Simulation summary

We ran Boltzmann equation in r2SCAN, with Mg's mass set to 97.2 on MgH2 (magnesium hydride) (No. 205) (temperature: 300, mass of: Mg, mass: 97.2) and found that its r2SCAN Boltzmann-transport lattice thermal conductivity κ_lat at 300 K, averaged over x, y and z, with the mass of one element artificially changed is 6.91 W/(m K), its phonon thermal conductivity κph in the highest-κ direction at 300 K, from the Boltzmann equation with r2SCAN and a modified mass for one element is 6.91 W/(m K), its r2SCAN BTE phonon thermal conductivity κph in the direction of poorest heat conduction at 300 K, with one element assigned a different mass is 6.91 W/(m K), its ratio of maximum to minimum directional lattice thermal conductivity at 300 K from the Boltzmann transport equation with r2SCAN and an altered atomic mass for one element is 1.00, its direction-averaged κL at 300 K without isotope scattering (r2SCAN phonon BTE, modified atomic mass for one element) is 7.68 W/(m K) and its r²SCAN BTE mode-averaged phonon linewidth normalized by frequency at 300 K with mass substitution on one element is 2.1 %.

We ran Boltzmann equation in r2SCAN+rVV10, with Mg's mass set to 300 on Dy2MgO2Cl4 (P-3m1) (temperature: 300, mass of: Mg, mass: 300.0) and found that its r2SCAN Boltzmann-transport lattice thermal conductivity κ_lat at 300 K, averaged over x, y and z, with the mass of one element artificially changed is 7.92 W/(m K), its phonon thermal conductivity κph in the highest-κ direction at 300 K, from the Boltzmann equation with r2SCAN and a modified mass for one element is 11.57 W/(m K), its r2SCAN BTE phonon thermal conductivity κph in the direction of poorest heat conduction at 300 K, with one element assigned a different mass is 0.63 W/(m K), its ratio of maximum to minimum directional lattice thermal conductivity at 300 K from the Boltzmann transport equation with r2SCAN and an altered atomic mass for one element is 18.34, its direction-averaged κL at 300 K without isotope scattering (r2SCAN phonon BTE, modified atomic mass for one element) is 8.09 W/(m K) and its r²SCAN BTE mode-averaged phonon linewidth normalized by frequency at 300 K with mass substitution on one element is 2.0 %.

When YVO4 (yttrium orthovanadate) (No. 141) (temperature: 300, mass of: Y, mass: 140.9) is calculated with Boltzmann equation in r2SCAN, with Y's mass set to 140.9, the r2SCAN Boltzmann-transport lattice thermal conductivity κ_lat at 300 K, averaged over x, y and z, with the mass of one element artificially changed is 8.30 W/(m K), the phonon thermal conductivity κph in the highest-κ direction at 300 K, from the Boltzmann equation with r2SCAN and a modified mass for one element is 9.71 W/(m K), the r2SCAN BTE phonon thermal conductivity κph in the direction of poorest heat conduction at 300 K, with one element assigned a different mass is 7.60 W/(m K), the ratio of maximum to minimum directional lattice thermal conductivity at 300 K from the Boltzmann transport equation with r2SCAN and an altered atomic mass for one element is 1.28, the direction-averaged κL at 300 K without isotope scattering (r2SCAN phonon BTE, modified atomic mass for one element) is 8.31 W/(m K) and the r²SCAN BTE mode-averaged phonon linewidth normalized by frequency at 300 K with mass substitution on one element is 2.0 %.

We ran Boltzmann equation in r2SCAN+rVV10, with In's mass set to 69.7 on K2InSb2 (No. 62) (temperature: 300, mass of: In, mass: 69.7) and found that its r2SCAN Boltzmann-transport lattice thermal conductivity κ_lat at 300 K, averaged over x, y and z, with the mass of one element artificially changed is 0.33 W/(m K), its phonon thermal conductivity κph in the highest-κ direction at 300 K, from the Boltzmann equation with r2SCAN and a modified mass for one element is 0.36 W/(m K), its r2SCAN BTE phonon thermal conductivity κph in the direction of poorest heat conduction at 300 K, with one element assigned a different mass is 0.31 W/(m K), its ratio of maximum to minimum directional lattice thermal conductivity at 300 K from the Boltzmann transport equation with r2SCAN and an altered atomic mass for one element is 1.17, its direction-averaged κL at 300 K without isotope scattering (r2SCAN phonon BTE, modified atomic mass for one element) is 0.34 W/(m K) and its r²SCAN BTE mode-averaged phonon linewidth normalized by frequency at 300 K with mass substitution on one element is 4.4 %.

We ran Boltzmann equation in r2SCAN, with K's mass set to 85.5 on KIrS2 (No. 166) (temperature: 300, mass of: K, mass: 85.5) and found that its r2SCAN Boltzmann-transport lattice thermal conductivity κ_lat at 300 K, averaged over x, y and z, with the mass of one element artificially changed is 10.90 W/(m K), its phonon thermal conductivity κph in the highest-κ direction at 300 K, from the Boltzmann equation with r2SCAN and a modified mass for one element is 14.61 W/(m K), its r2SCAN BTE phonon thermal conductivity κph in the direction of poorest heat conduction at 300 K, with one element assigned a different mass is 3.50 W/(m K), its ratio of maximum to minimum directional lattice thermal conductivity at 300 K from the Boltzmann transport equation with r2SCAN and an altered atomic mass for one element is 4.17, its direction-averaged κL at 300 K without isotope scattering (r2SCAN phonon BTE, modified atomic mass for one element) is 11.15 W/(m K) and its r²SCAN BTE mode-averaged phonon linewidth normalized by frequency at 300 K with mass substitution on one element is 0.8 %.